DFT results

| crystal | case | functional | remark | result |
|---|---|---|---|---|
| CCHCHC on the Si-terminated (111) surface of C54-phase TiSi<sub>2</sub> | - | optB88-vdW//rev-vdW-DF2 | the same calculation in rev-vdW-DF2 missed its lab check; the surface itself rearranges | formation energy (against CH4(g) and H2(g)) 5.19 eV |
| surface reaction Mo(N(CH<sub>3</sub>)<sub>2</sub>)_ads → Mo_ads + N(CH<sub>3</sub>)<sub>2</sub>_ads on Mo(110) | - | optB88-vdW//rev-vdW-DF2 | the same calculation in rev-vdW-DF2 missed its lab check | activation barrier from the adsorbed reactant 0.48 eV |
| bare (100) face of TiN | reaction HexSH → C6H13S* + H* (by S-H scission, with the H going to the surface's N; HexSH = hexanethiol), 1.16 nm² cell, gas at 10 Pa | transition-state theory on optB88-vdW//r2SCAN+rVV10 | r2SCAN+rVV10 missed its lab check on sticking probabilities; crowded by its periodic images; the product can fall back, so it assumes a further step that takes 1 s | log10 of the net rate per site in s⁻¹, ignoring competing reactions (150 °C) -0.6; log10 of the net rate per site in s⁻¹, ignoring competing reactions (250 °C) -2.8; log10 of the net rate per site in s⁻¹, ignoring competing reactions (350 °C) -4.7; log10 of the net rate per site in s⁻¹, ignoring competing reactions (450 °C) -6.1 |
| amorphous InGaZnO<sub>4</sub> surface with an OH density of 6.9 nm⁻² | etch step *Ga + *OH + HBr(g) → *Ga-Br + H2O(g) (HBr turning OH into H2O, with its Br going to Ga), 1.16 nm² cell | rev-vdW-DF2//r2SCAN+rVV10 | not checked against measurements; no saddle was found; one patch of a glass that a learned potential made; the barrier from the intact adsorbed state is unknown; the surface is metastable, as it has a lower form | overall barrier (largest rise from any state to a later one, desorption included) 0.64 eV |
| amorphous Al<sub>2</sub>O<sub>3</sub> surface with an OH density of 7.2 nm⁻² | reaction O-H* + Mo(NtBu)2(NMe2)2 → O-Mo(NtBu)2(NMe2)* + HNMe2 (Mo(NtBu)2(NMe2)2 = bis(tert-butylimido)bis(dimethylamido)molybdenum) at a full inhibitor layer of bis(dimethylamino)dimethylsilane (bound by SiMe2(NMe2)2 + H* → SiC4H12N* + C2H7N; 1.8 per nm²), 1.11 nm² cell, gas at 10 Pa | transition-state theory on ωB97M-V//r2SCAN+rVV10 | not checked against measurements; an unconfirmed saddle; one patch of a glass that a learned potential made; the slab has a lower form; with estimated vibrations | log10 of the reverse rate constant in s⁻¹ (250 °C) 8.4; log10 of the reaction probability per collision (250 °C) -13.7 |
| the gas-phase protolysis CoCp2 + CH3OH → Co(CH3O)Cp + CpH | - | ωB97X-D3(BJ) | - | activation entropy at 298 K and 1 bar (from separated reactants, doublet path) -156.9 J/(mol K); zero-point contribution to the activation enthalpy (from separated reactants, doublet path) -5.0 kJ/mol |
| Si(111) with a full layer of H, one on each top Si atom | etch step (*Si)SiHF2 + HF(g) + H2O(g) → *SiH + H2O(g) + SiHF3(g) (HF breaking the last Si-Si back bond, with H2O as the proton's relay), 1.15 nm² cell | RPBE//r2SCAN+rVV10 | not checked against measurements | co-adsorption energy of both molecules before reaction (negative if bound) -0.23 eV; reaction energy (from the separated reactants to the separated products) -1.46 eV; reaction energy (from the separated reactants to the adsorbed products, before desorption) -1.30 eV; desorption energy of both gaseous products -0.16 eV |
| Pt on Ta's site in amorphous Ta50Si20N30 | mean over sites | r2SCAN meta-GGA | not checked against measurements; a learned potential made the glass; some hops differ from the host atom's; sites were chosen for an easy hop of the host's atom | binding energy to a neighbouring Ta vacancy (positive if they attract) 0.18 eV; activation energy of the vacancy hop relative to Ta's own (barrier difference less binding) -1.18 eV |
| AsCl<sub>3</sub> adsorption complex on clean Cu(111) | coverage 1.14 per nm², intact | r2SCAN+rVV10 | at best metastable, as a reacted form is lower in r2SCAN+rVV10 | deformation energy of the surface 0.04 eV; deformation energy of the adsorbate 0.15 eV; interaction energy of the deformed adsorbate and surface -1.15 eV; nonlocal dispersion term of the adsorption energy -0.46 eV; zero-point energy change on adsorption -0.01 eV; highest harmonic wavenumber of the adsorbate 347 cm-1 |
| the aqueous reaction H2O + SiH(SiH3)(OSiH3)2 → SiH(OH)(OSiH3)2 + SiH4 | undissociated molecules at 1 mol/L in pure water, no explicit solvent | ωB97M-V/C-PCM//B3LYP-D4 | checked against only a few measurements | Gibbs energy of reaction at 25 °C -136.9 kJ/mol |
| gas-phase reaction SiCl3(OtBu) → SiCl2(OtBu) + Cl | - | a collision-limit estimate on ωB97M-V//PBE0-D3(BJ) | not checked against measurements | log10 of an upper bound on the high-pressure rate constant in s⁻¹ (200 °C) -35.1; log10 of an upper bound on the high-pressure rate constant in s⁻¹ (300 °C) -26.0; log10 of an upper bound on the high-pressure rate constant in s⁻¹ (400 °C) -19.6 |
| amorphous HfO<sub>2</sub> surface with an OH density of 6.7 nm⁻² | reaction [C4H12NSi]* + Ru(tmm)(CO)3 → [C4H12NSi]Ru(tmm)(CO)2* + CO (Ru(tmm)(CO)3 = tricarbonyl(trimethylenemethane)ruthenium) at a full inhibitor layer of bis(dimethylamino)dimethylsilane (bound by SiMe2(NMe2)2 + H* → SiC4H12N* + C2H7N; 1.7 per nm²), 1.19 nm² cell, gas at 10 Pa | transition-state theory on ωB97M-V//r2SCAN+rVV10 | not checked against measurements; an unconfirmed saddle; one patch of a glass that a learned potential made; with estimated vibrations | log10 of the rate constant of the reaction from the adsorbed state in s⁻¹ (250 °C) -4.8 |